Q: What does PW91 give for Mn substituting for Ir in IrAl3 [Pm-3m] (1 in 8) (remark: doubtful: it includes the strain energy of another functional's geometry)?
A: The substitution energy is 1.6 eV.

Task: estimate the MACE-MPA-0 (machine-learned potential) result for B substituting for Si in GeSi2C2Sn [Cm] (1 in 10).
Answer: substitution energy 0.7 eV

Q: What does MACE-MPA-0 (machine-learned potential) give for C at the N position (site 1 of 3) in hafnium zirconium niobium nitride (HfZrNbN3) [#5] (site fraction 1/15)?
A: The substitution energy is 1.1 eV.

Q: What does r2SCAN give for Sb substituting for Si in Ti2SiGe [C2/m] (1 in 7)?
A: The substitution energy is 0.4 eV.